Within DFT-HSE06, a vacancy–silicon defect pair (VO–SiAl) in rhombohedral LaAlO3 (minimum-energy configuration at every charge state) (remark: rough, as the host's stress is far from linear; the pair may not be bound; not checked against measurements) is found to have a relaxation volume for q = +3, E_F at the VBM of -1.1 Å³, a ΔV_rel (q = +3, E_F = E_C) of -5.4 Å³, a dE_f/dε_∥ ((001) biaxial strain, tension positive, charge state +3, E_F = E_VBM) of 50 meV/%, a strain derivative of the defect formation energy for uniaxial stress along [100] (tensile strain positive), charge state +3, E_F at the VBM, minimum over defect orientations of -3 meV/% and a max. dE_f/dε over orientations (uniaxial stress ∥ [100], tensile ε > 0, q = +3, E_F = E_VBM) of 19 meV/%. One H2O molecule in a-GeS2 (at the bottleneck in one periodic cell, closest contact 2.22 Å between H of the gas and S of the glass, opening centred 2.45 Å from the nearest atom of the undisturbed structure) was studied in rev-vdW-DF2 on r2SCAN+rVV10 geometries (remark: not checked against measurements; a learned potential made the glass), where its permeation activation energy E_P (maximum along the most favorable pathway through the glass, measured from the free gas) equals -0.01 eV and its diffusion activation energy E_D (maximum along the most favourable pathway through the glass, measured from the most stable site) equals 0.50 eV. Within HSE06-D3(BJ)//r2SCAN+rVV10, the etch step (*Si)2(*SiBr)SiBr + H2O(g) → (*Si)2SiBr(OH) + *SiHBr (H2O breaking the Si-Si dimer bond) on Si(100)-(2×1), with one Br on each dimer atom (1.18 nm² cell) (remark: r2SCAN+rVV10 missed its lab check on barriers) is found to have an E_act (adsorbed reactants → TS) of 1.87 eV and an overall E_a (max. rise from any state to a later state) of 1.87 eV. Ta on Si's site in zinc-blende SiGe (F-43m) (an ordered alloy, charge -1, spin 1, about Td symmetry) was studied in DD-PBE0 on HSE06 geometries, where its summed spin population Σρ(Ge) equals 0.42 electrons, its summed spin population Σρ(Si) equals 0.32 electrons and its summed spin population Σρ(Ta) equals 1.26 electrons. A nickel atom occupying a titanium lattice site (NiTi) in tetragonal PbTiO3 (No. 99) was studied in DFT-r2SCAN, where its d_NN(Ni–O) at q = +1 equals 1.91 Å and its magnitude of the Ni displacement from its lattice site for defect charge +1 equals 0.17 Å. Within DFT-r2SCAN, an O atom (bonded to 3 In and 1 Zn; to 2 In and 1 Zn without the defect; 3.82 Å from the defect) at an O vacancy (charge 0; the missing O was bonded to 1 In and 3 Zn; nearest metals In at 1.9 Å, Zn at 2.0 Å, Zn at 2.3 Å, Zn at 2.4 Å and In at 2.9 Å) in amorphous oxide of In and Zn in the atomic ratio 1:1 (remark: not checked against measurements; a learned potential made the glass; it may ionize in a larger cell; with the core hole its sign may differ) is found to have an O 1s binding energy shift without final-state effects, relative to the O average in the defect-free film of 0.16 eV and a ΔE_B(O 1s, initial state) with respect to the same site in the defect-free cell of 0.08 eV. The reaction Hf-O + H2 → Hf-H + H-O of one molecule with one Hf-O bond in a-HfAl2O5 (one typical site with d(Hf–O) = 2 Å, CN(attacked Hf) = 7 O, CN(leaving O) = 1 Al + 2 Hf, angles at O = 103° and 121° to this bond) was studied in rev-vdW-DF2 on r2SCAN+rVV10 geometries (remark: the same calculation in r2SCAN+rVV10 missed its lab check on reaction energies; a learned potential made the glass; the search is unsure in glasses with a metal; the attacked bond doesn't fully break), where its energy change on reaction, starting from the free gas and the gas-free glass (negative when favoured) equals 1.76 eV. A zinc–magnesium defect pair (ZnAl–MgAl) in α-Al2O3 (charge +1, spin 3/2, about C1 symmetry, nucleus: O with 3 Al at 1.87 to 2.06 Å and 1 Mg at 2.33 Å, with the most spin) was studied in PBEsol on HSE06 geometries, where its a_iso(¹⁷O) equals -7.63 MHz, its anisotropic ¹⁷O hyperfine coupling constant b (A∥ = a + 2b) equals -24.1 MHz, its quadrupolar coupling constant χ of oxygen-17 equals -6.84 MHz and its net spin within the atom's Voronoi cell equals 0.471 electrons. An O atom (bonded to 1 In, 1 Ga and 1 Zn; to 1 In, 2 Ga and 1 Zn without the defect; 3.09 Å from the defect) at an O vacancy (charge +2; the missing O was bonded to 1 In and 2 Ga; nearest metals Ga at 1.8 Å, In at 2.4 Å, Ga at 2.7 Å, Ga at 3.2 Å and In at 3.6 Å) in amorphous In-Ga-Zn-O (In:Ga:Zn = 1:1:2) was studied in HSE06 on r2SCAN geometries (remark: such values missed their lab check; a learned potential made the glass), where its oxygen-17 quadrupolar coupling C_Q equals 4.34 MHz. Within CCSD(T)//ωB97X-D3(BJ), F-atom loss on electron ionization of gaseous ZrF4(NH3) (products: ZrF3(NH3)⁺ + F + 2 e⁻) (remark: not checked against measurements) is found to have a thermochemical threshold E_th(0 K) of 12.82 eV. CH3CH2OH on Cp-precovered Mo(110) (2.3 Cp/nm²) (periodic surface cell of 1.75 square nanometres) was studied in rev-vdW-DF2, where its d(O_ads–Mo_surf), shortest equals 2.40 Å, its length of the longest C-H bond within the adsorbed species equals 1.11 Å, its intramolecular C–C bond length of the adsorbed species equals 1.51 Å, its d(C–O) in the adsorbate equals 1.45 Å and its d(O–H) in the adsorbate equals 1.00 Å. Within DFT-HSE06, a cobalt atom occupying a lead lattice site (CoPb) in galena (PbS) is found to have a d_NN(Co–S) at q = 0 of 2.40 Å and a magnitude of the Co displacement from its lattice site for defect charge 0 of 0.60 Å. the CHC(C)O adsorbate on Ir(100) was studied in rev-vdW-DF2, where its net adsorbate charge (Bader partitioning of the electron density) equals -0.55 e, its adsorption-induced work function change at a coverage of one adsorbate per 1.19 nm² equals 0.38 eV and its highest unscaled harmonic adsorbate frequency ω_max equals 2989 cm-1. Within PBE0-D3(BJ)//ωB97X-D3(BJ), the gas-phase reaction HfCl4 + B(OH)(OSiH3)2 → Hf(OB(OSiH3)2)Cl3 + HCl (second reactant: a molecular model of boron's hydroxyl; surface modeled: silica) (remark: not checked against measurements; the new group bends back onto the metal, which a surface may not allow) is found to have a reaction enthalpy ΔH_r (298 K) of 4.7 kJ/mol. Within ωB97M-V//ωB97X-D3(BJ), the entrance-channel complex for gas-phase formation of Ru(SiCl3)Cl(CO)3 from RuCl2(CO)3 and SiCl2 by insertion (spin-zero state) (remark: not checked against measurements) is found to have an enthalpy change from the free reactants at 298 K of -143.6 kJ/mol. Within PW6B95-D3(BJ)//ωB97X-D3(BJ), the gas-phase ligand exchange W(CH3)6 + BH3 → WH(CH3)5 + BH2CH3 (remark: not checked against measurements) is found to have a reaction enthalpy ΔH_r (298 K) of -60.3 kJ/mol. Within rev-vdW-DF2, the reaction SiN(C(CH3)(NCH3))(CH3)* → Me-amd* + Si* on Ni/Si-terminated NiSi(010) (axes b < a < c) (Me-amd: N,N'-dimethylacetamidinate) is found to have a r(N···Si) of the scissile bond in the transition structure of 2.15 Å, an imaginary frequency of the transition state (magnitude, rigid slab) of 38 cm-1, a net Bader charge of the adsorbate at the transition state of -0.30 e and a ZPVE correction to the forward barrier height of -0.04 eV. Within harmonic transition-state theory on r2SCAN+rVV10//rev-vdW-DF2, the reaction Ti(N(CH3)2)2Cl2* → Ti(N(CH3)2)2Cl* + Cl* on Al-terminated Al3Ti(110) precovered with 5.0 C2H5 per nm² (periodic surface cell of 1.4 square nanometres) (remark: the same calculation in rev-vdW-DF2 missed its lab check on clean surfaces' barriers; only an estimate, as no saddle converged; may be too fast, as any rise to the separated fragments isn't counted) is found to have a log10 of the rate constant of the forward reaction in s⁻¹ at 200 °C of 3.4, a log10 of the rate constant of the forward reaction in s⁻¹ at 300 °C of 4.7, a log10 of the rate constant of the forward reaction in s⁻¹ at 400 °C of 5.7 and a log10 of the reactive sticking coefficient at 300 °C, neglecting site blocking by the layer of -8.9. A free-standing (0001) slab, 0.65 nm thick, of Os (No. 194) (3-atomic-layer slab, ordered Cl adsorption on the top side at a coverage of 7.7 × 10¹⁴ atoms/cm²) was studied in DFT-r2SCAN (remark: this method missed its lab check on elements' work functions), where its work function Φ averaged over both faces equals 5.39 eV. The removal of one surface atom as NbF3(g) on niobium (110) surface, bare before adsorption, with 26.1 × 10¹⁴ F atoms/cm² adsorbed (in-plane supercell area: 0.92 nm2) was studied in RPBE//r2SCAN+rVV10 (remark: not checked against measurements; a rebuilt layer, which a real surface needn't reach; an upper bound), where its E_removal (easiest site found, any ligands from the surface) equals 4.16 eV. A tantalum–magnesium defect pair (TaHf–MgHf) in ferroelectric orthorhombic HfO2 (charge -2, spin 1/2, about C1 symmetry, nucleus: Hf with 7 O at 1.98 to 2.27 Å, 3.88 Å from the atom with the most spin) was studied in PBEsol on HSE06 geometries (remark: the electron may be partly the host's own), where its net spin within the atom's Voronoi cell equals 0.007 electrons. An In atom (neighbours O at 2.17, 2.17, 2.20, 2.23 and 2.34 Å; H at 1.93 Å; nearest metal Ga at 3.05 Å; 1.93 Å from the defect) at an O vacancy holding two H (charge +2; as one H on metal and a hydroxyl; the missing O was bonded to 2 In and 2 Zn; nearest metals In at 2.1 Å, In at 2.1 Å, Zn at 2.2 Å, Zn at 2.5 Å and Ga at 3.4 Å) in amorphous InGaZnO4 (cooled at 3 K/ps) was studied in DFT-r2SCAN (remark: not checked against measurements; a learned potential made the glass; without the cell's charged background, about 0.2 eV higher per unit of positive charge; with the core hole its sign may differ), where its In 1s binding energy shift without final-state effects, relative to the In average in the defect-free film equals 0.74 eV and its ΔE_B(In 1s, initial state) with respect to the same site in the defect-free cell equals 0.41 eV. Within DFT-r2SCAN, N_O with added H near the a-SiO2/a-InGaZnO4 interface (d_int = 1.3 Å (in a-InGaZnO4, from interface #1)) (remark: one site in one model; the glass itself may hold the carrier; the passivant doesn't stay bonded at the defect; includes a wider rearrangement of the stack; an unsure charge correction; the same calculation in HSE06 missed its lab check) is found to have a (+6/0) charge transition level above the VBM of amorphous InGaZnO4 of 1.03 eV. Within rev-vdW-DF2 with spin-orbit coupling, an antiparallel bilayer of GaSe-type AlSe on GaSe in AbbA BaaB stacking (atomic planes listed from the bottom, A/B/C for anions, layers strained to share one in-plane unit cell) (remark: not checked against measurements) is found to have an E_VBM relative to the top-surface vacuum level, at k = Γ + 0.14(K − Γ) of -5.691 eV, a fraction of the VBM state localized on layer 1 from the bottom of 61 %, a fraction of the VBM state localized on layer 2 from the bottom of 39 %, a M-point conduction-band minimum (CBM) measured from the upper-surface vacuum level of -4.074 eV, a layer-resolved CBM weight (layer 1, numbered bottom to top) of 14 % and a layer-resolved CBM weight (layer 2, numbered bottom to top) of 86 %.